Q: What does B2GP-PLYP-D3(BJ)//ωB97X-D3(BJ) give for the gas-phase dissociation Hf(SiMe3)(OMe)3 → Hf(SiMe3)(OMe)2 + OCH3 (remark: not checked against measurements)?
A: The ΔE_diss(0 K) is 5.60 eV.

Task: estimate the PBE0-D3(BJ)//ωB97X-D3(BJ) result for the gas-phase dissociation Nb(NtBu)(OH)3 → Nb(OH)3 + NtBu (remark: not checked against measurements; a ground state's spin is unsure).
Answer: ΔE_diss(0 K) 5.73 eV

Task: estimate the CCSD(T)//ωB97X-D3(BJ) result for the gas-phase dissociation AsOBr → AsO + Br (remark: not checked against measurements).
Answer: ΔE_diss(0 K) 2.78 eV

Task: estimate the B2GP-PLYP-D3(BJ)//ωB97X-D3(BJ) result for the gas-phase dissociation HfF4(thf) → HfF4 + THF (thf: tetrahydrofuran) (remark: not checked against measurements).
Answer: ΔE_diss(0 K) 1.13 eV

Q: What does r2SCAN-D4//ωB97X-D3(BJ) give for the gas-phase dissociation MoCp2F2 → MoCpF2 + Cp (remark: not checked against measurements; a ground state's spin is unsure)?
A: The ΔE_diss(0 K) is 2.45 eV.

Q: What does B2GP-PLYP-D3(BJ)//ωB97X-D3(BJ) give for the unimolecular decomposition of SnCl2I(g) to SnCl2(g) and I(g) (remark: not checked against measurements)?
A: The ΔE_diss(0 K) is 0.77 eV.

Task: estimate the B2GP-PLYP-D3(BJ)//ωB97X-D3(BJ) result for bond scission in a free AsCl2(SH) molecule to form AsCl2 and SH (remark: not checked against measurements).
Answer: ΔE_diss(0 K) 2.45 eV

Q: What does r2SCAN-D4//ωB97X-D3(BJ) give for the gas-phase dissociation InCl3 → InCl2 + Cl (remark: not checked against measurements)?
A: The ΔE_diss(0 K) is 3.60 eV.

Q: What does r2SCAN-D4//ωB97X-D3(BJ) give for the gas-phase dissociation GeMe3(NC4H8) → GeMe2(NC4H8) + CH3 (ligand: pyrrolidino) (remark: not checked against measurements)?
A: The ΔE_diss(0 K) is 2.99 eV.

Q: What does CCSD(T)//ωB97X-D3(BJ) give for the unimolecular decomposition of PF4(g) to PF3(g) and F(g) (remark: not checked against measurements)?
A: The ΔE_diss(0 K) is 2.33 eV.

Task: estimate the CCSD(T)//ωB97X-D3(BJ) result for bond scission in a free IrBr(CO) molecule to form IrBr and CO (remark: not checked against measurements).
Answer: ΔE_diss(0 K) 2.48 eV

Task: estimate the PBE0-D3(BJ)//ωB97X-D3(BJ) result for the gas-phase dissociation Ge(OEt)2 → Ge(OEt) + OEt (remark: not checked against measurements; a structure keeps a stray imaginary mode).
Answer: ΔE_diss(0 K) 3.73 eV

Q: What does CCSD(T)//ωB97X-D3(BJ) give for Mg(OH) → Mg + OH (gas phase) (remark: not checked against measurements)?
A: The ΔE_diss(0 K) is 3.11 eV.

Task: estimate the ωB97M-V//ωB97X-D3(BJ) result for the gas-phase dissociation SiMe3(NEt2) → SiMe2(NEt2) + CH3 (remark: not checked against measurements).
Answer: ΔE_diss(0 K) 3.95 eV

Task: estimate the B2GP-PLYP-D3(BJ)//ωB97X-D3(BJ) result for the gas-phase dissociation C2H3 → CH2C + H (parent molecule: vinyl radical) (remark: not checked against measurements).
Answer: ΔE_diss(0 K) 3.38 eV

Q: What does ωB97M-V//ωB97X-D3(BJ) give for the gas-phase dissociation SnH2Me → SnH2 + CH3 (remark: not checked against measurements)?
A: The ΔE_diss(0 K) is 1.73 eV.